formula, symmetry, functional, calculated bandgap energy [eV]
triclinic Cl8I3Sb, No. 2, r2SCAN+D3(BJ)-ATM, 1.44